First-principles data

Q: What does r2SCAN+rVV10 give for rhombohedral Tl3InSn3S8 in R-3m?
A: The mean Bader charge (Tl) is 0.59 e, the mean Bader charge (In) is 1.44 e, the mean Bader charge (Sn) is 1.46 e and the mean Bader charge (S) is -0.95 e.

Q: What does r2SCAN+rVV10 give for monoclinic Ba2HgBr6 in P2_1/c?
A: The mean Bader charge (Ba) is 1.58 e, the mean Bader charge (Hg) is 0.72 e and the mean Bader charge (Br) is -0.65 e.

Q: What does r2SCAN meta-GGA give for BaPtCuZn in R3m?
A: The mean Bader charge (Ba) is 1.25 e, the mean Bader charge (Pt) is -1.25 e, the mean Bader charge (Cu) is -0.20 e and the mean Bader charge (Zn) is 0.21 e.

Q: What does r2SCAN+rVV10 give for trigonal CrSeCl in P3m1?
A: The mean Bader charge (Cr) is 1.34 e, the mean Bader charge (Se) is -0.68 e and the mean Bader charge (Cl) is -0.66 e.